Simulation summary

Calculations on O interstitial near the amorphous Hf0.5Zr0.5O2/amorphous SiO2 interface (5.8 Å deep in the amorphous Hf0.5Zr0.5O2 measured from interface #2, number of bonds: 2 to O for charge +2 e, 1 to Hf and 2 to Zr for charge -2 e) with HSE06 (remark: one site in one model; a metastable level; the glass itself may hold the carrier; its depth differs with its charge; this method missed its lab check; includes rebonding) yield an optical (vertical) transition level ε_opt(+1→0) with respect to the valence band maximum of amorphous Hf0.5Zr0.5O2 of 2.71 eV, a Franck-Condon relaxation energy in charge state 0 after the vertical transition from +1 of 1.78 eV and a mass-weighted distortion ΔQ (+1/0) of 13.8 amu^½ Å.